| crystal | space group | case | theory | work function [eV] |
|---|---|---|---|---|
| C3 Ta2 Zr1 (001) surface | Immm | 19.3 Å film | r2SCAN | 4.23 |